DFT results

With HSE06-D3(BJ)//r2SCAN+rVV10, we obtain for the reaction N-H* + Hf(NMe2)4 → N-Hf(NMe2)3* + HNMe2 (Hf(NMe2)4 = tetrakis(dimethylamido)hafnium) at a full inhibitor layer of benzoic acid (bound by PhCOOH + NH2* → C7H5O2* + NH3; 4.3 per nm²), less one molecule per cell, on a-Si3N4 with an areal density of 4.3 per nm² for NH2 and 4.3 per nm² for NH (1.16 nm² surface unit cell) (remark: not checked against measurements; its edge-sharing tetrahedra may be unusually reactive; one patch of a glass that a learned potential made; the slab has a lower form) a ΔE, separated reactants → adsorbed products of 2.59 eV and a reaction energy including product desorption, relative to the separated reactants of 0.85 eV.
Calculations on the reaction Ru(acac)2(CO)2 → C12H13O6Ru* + H* (by C-H scission, with the H going to the surface's N; Ru(acac)2(CO)2 = bis(acetylacetonato)dicarbonylruthenium) at a full inhibitor layer of aniline (bound by aniline → C6H6N* + ½ H2; 4.5 per nm²), less one molecule per cell, on TiN (100), bare (surface cell area 1.78 nm², p = 10 Pa) with transition-state theory on rev-vdW-DF2//r2SCAN+rVV10 (remark: not checked against measurements; an unconfirmed saddle; with estimated vibrations) yield a base-10 logarithm of the unimolecular rate constant from the adsorbed state in s⁻¹ at 250 °C of -7.1.
Calculations on the reaction Hf(NMe2)4 → Hf(NMe2)3* + NMe2* (Hf(NMe2)4 = tetrakis(dimethylamido)hafnium) at a full inhibitor layer of butyltrihydroxysilane (bound by Si(nBu)(OH)3 → SiC4H11O3* + ½ H2; 5.4 per nm²) on W(110) (clean surface) (1.48 nm² surface unit cell) with r2SCAN+rVV10 (remark: not checked against measurements; a surface atom is drawn up, over an unknown barrier; from a constrained structure, not a true saddle; its electronic state is in doubt) yield a ΔE_TS (vs. separated reactants) of 12.24 eV, an activation energy E_a referenced to the adsorbed state of 12.82 eV and a ΔE_TS, inhibited minus uninhibited surface, each at its best site of 15.83 eV.
With transition-state theory on optB88-vdW//r2SCAN+rVV10, we obtain for (cyclopentadienyl)indium adsorbed on a full inhibitor layer of (dimethylamino)trimethylsilane (bound by SiMe3(NMe2) + H* → SiC3H9* + C2H7N; 2.7 per nm²), less one molecule per cell, on amorphous Al2O3 surface with an OH density of 7.2 nm⁻² (1.11 nm² surface unit cell) (remark: not checked against measurements; one patch of a glass that a learned potential made; the slab has a lower form; with estimated vibrations) an Arrhenius desorption activation energy of the intact molecule at 250 °C of 0.93 eV, a base-10 logarithm of the rate constant for desorption of the intact molecule in s⁻¹ at 150 °C of 5.1, a base-10 logarithm of the rate constant for desorption of the intact molecule in s⁻¹ at 250 °C of 7.2 and a base-10 logarithm of the rate constant for desorption of the intact molecule in s⁻¹ at 350 °C of 8.6.
With r2SCAN+rVV10, we obtain for the reaction [C6H6N]* + GaCl3 → Cl* + [C6H6N]GaCl2 at a full inhibitor layer of aniline (bound by aniline + OH* → C6H6N* + H2O; 4.2 per nm²) on amorphous HfO2 surface with an OH density of 6.7 nm⁻² (1.19 nm² surface unit cell) (remark: not checked against measurements; in the adsorbed product the ligand only bridges to the surface; one patch of a glass that a learned potential made) a ΔE, separated reactants → adsorbed products of -1.28 eV.
Calculations on the reaction Ru(chd)(CO)3 → RuC9H8O3* (in which its C bonds to the surface's O; Ru(chd)(CO)3 = tricarbonyl(1,3-cyclohexadiene)ruthenium) on amorphous RuO2 film on Ru(0001) bearing 3.8 OH/nm² (model of the native oxide on Ru) (1.57 nm² surface unit cell) with r2SCAN+rVV10 (remark: this method missed its lab check on barriers; one patch of a glass that a learned potential made) yield a ΔE_TS (vs. separated reactants) of -0.68 eV.
With optB88-vdW//r2SCAN+rVV10, we obtain for the reaction [C4H9S]* + AlCl3 → Cl* + [C4H9S]AlCl2* at a full inhibitor layer of butanethiol (bound by BuSH → C4H9S* + ½ H2; 5.9 per nm²), less one molecule per cell, on Mo(110) (clean surface) (1.54 nm² surface unit cell) (remark: not checked against measurements; the top may be a constrained point on the way into the layer) a ΔE_TS (vs. separated reactants) of -0.13 eV.
With ωB97M-V//r2SCAN+rVV10, we obtain for the reaction Co(CO)3(NO) → Co(CO)2(NO)* + CO on amorphous SiO2 surface with an OH density of 4.1 nm⁻² (1.45 nm² surface unit cell) (remark: not checked against measurements; its electronic state is in doubt; one patch of a glass that a learned potential made; the slab has a lower form) a ΔE, separated reactants → adsorbed products of 0.35 eV, a reaction energy including product desorption, relative to the separated reactants of 0.47 eV and a gaseous product desorption energy of 0.12 eV.
Calculations on the reaction HfCp2Me2 → C12H15Hf* + H* (by C-H scission; HfCp2Me2 = bis(cyclopentadienyl)dimethylhafnium) at a full inhibitor layer of bis(dimethylamino)dimethylsilane (bound by SiMe2(NMe2)2 → SiC6H17N2* + ½ H2; 1.9 per nm²), less one molecule per cell, on Ru(0001) (clean surface) (1.57 nm² surface unit cell) with r2SCAN+rVV10 (remark: not checked against measurements) yield a ΔE_TS (vs. separated reactants) of -1.02 eV, an activation energy E_a referenced to the adsorbed state of 0.50 eV, a ΔE_TS, inhibited minus uninhibited surface, each at its best site of 0.36 eV and a ΔE, separated reactants → adsorbed products of -1.87 eV.
Calculations on the reaction SiMe3(NMe2) → C5H14NSi* + H* (by C-H scission, on the surface's metal atoms; SiMe3(NMe2) = (dimethylamino)trimethylsilane) on bare cubic TaN(100), distorted (1.54 nm² cell, gas at 10 Pa) with transition-state theory on optB88-vdW//r2SCAN+rVV10 (remark: r2SCAN+rVV10 missed its lab check on sticking probabilities; a structure isn't fully relaxed; its electronic state is in doubt; the ideal slab's distortion is peculiar to this cell) yield a log10 of the net turnover frequency in s⁻¹ at 150 °C, neglecting competing reactions of 3.1, a log10 of the net turnover frequency in s⁻¹ at 250 °C, neglecting competing reactions of 1.8, a log10 of the net turnover frequency in s⁻¹ at 350 °C, neglecting competing reactions of 1.0 and a log10 of the net turnover frequency in s⁻¹ at 450 °C, neglecting competing reactions of 0.4.
With HSE06-D3(BJ)//r2SCAN+rVV10, we obtain for the reaction Si-H* + MoCl5 → Si-Cl* + MoHCl4 on Si(100)-(2×1) with one Si–OH and one Si–H per dimer and all Si–OH sites along the same edge of the row (1.18 nm² surface unit cell) (remark: not checked against measurements) a ΔE, separated reactants → adsorbed products of -1.05 eV, a reaction energy including product desorption, relative to the separated reactants of -0.38 eV and a gaseous product desorption energy of 0.67 eV.
With optB88-vdW//r2SCAN+rVV10, we obtain for the reaction Ru(EtCp)2 → Ru(EtCp)* + EtCp* (Ru(EtCp)2 = bis(ethylcyclopentadienyl)ruthenium) at a full inhibitor layer of trimethoxy(propyl)silane (bound by Si(nPr)(OMe)3 → SiC6H15O3* + ½ H2; 1.4 per nm²) on Co(0001) (clean surface) (1.47 nm² surface unit cell) (remark: not checked against measurements) a ΔE, separated reactants → adsorbed products of -0.80 eV.
With transition-state theory on HSE06-D3(BJ)//r2SCAN+rVV10, we obtain for bis(ethylcyclopentadienyl)ruthenium adsorbed on a full inhibitor layer of (dimethylamino)trimethylsilane (bound by SiMe3(NMe2) + H* → SiC3H9* + C2H7N; 2.7 per nm²), less one molecule per cell, on model native oxide of Mo: a-MoO3, 4.1 OH nm⁻² (surface cell area 1.46 nm², p = 10 Pa) (remark: not checked against measurements; one patch of a glass that a learned potential made; with estimated vibrations) a log10 of the equilibrium fractional coverage by the intact molecule at 250 °C, ignoring reactions of -4.7.
With transition-state theory on rev-vdW-DF2//r2SCAN+rVV10, we obtain for the reaction [C3H7O]* + HfCp(NMe2)3 → NMe2* + [C3H7O]Hf(C5H5)(NMe2)2 (HfCp(NMe2)3 = (cyclopentadienyl)tris(dimethylamido)hafnium) at a full inhibitor layer of isopropanol (bound by iPrOH → C3H7O* + ½ H2; 3.4 per nm²), less one molecule per cell, on Cu(111) (clean surface) (surface cell area 1.48 nm², p = 10 Pa) (remark: not checked against measurements; a lower path may exist; with estimated vibrations) a log10 of the net turnover frequency in s⁻¹ at 150 °C, neglecting competing reactions of -16.0, a log10 of the net turnover frequency in s⁻¹ at 250 °C, neglecting competing reactions of -14.0 and a log10 of the net turnover frequency in s⁻¹ at 350 °C, neglecting competing reactions of -12.6.
With r2SCAN+rVV10, we obtain for the reaction MoOCl3* + H2 → MoHCl3(OH)* on hydroxylated monoclinic ZrO2(-111), with 4.5 bridging OH per nm², carrying the product of O-H* + MoOCl4 → O-MoOCl3* + HCl (1.33 nm² surface unit cell) a Bader charge on the reacting Mo atom in the transition state of 2.53 e and a Bader charge on the reacting O atom in the transition state of -1.12 e.